First-principles data

derived from our DFT code (r2SCAN) and from harmonic phonons (PBEsol) predicts that Ca1 F6 Na1 Sc1 in P3 has a harmonic volumetric lattice heat capacity C_V/V at 298 K (PBEsol) of 3.19 MJ/(m³·K).

derived from VASP (r2SCAN) and from harmonic phonons (PBEsol) gives rhombohedral dysprosium oxyfluoride a harmonic volumetric lattice heat capacity C_V/V at 298 K (PBEsol) of 2.64 MJ/(m³·K).

derived from VASP (r2SCAN) and from harmonic phonons (PBEsol) gives Ba1 Ho1 Ni2 O6 in R3 a harmonic volumetric lattice heat capacity C_V/V at 298 K (PBEsol) of 3.05 MJ/(m³·K).

derived from VASP (r2SCAN) and from harmonic phonons (PBEsol) predicts that B2 Be2 Nb1 in I4/mmm has a harmonic volumetric lattice heat capacity C_V/V at 298 K (PBEsol) of 3.05 MJ/(m³·K).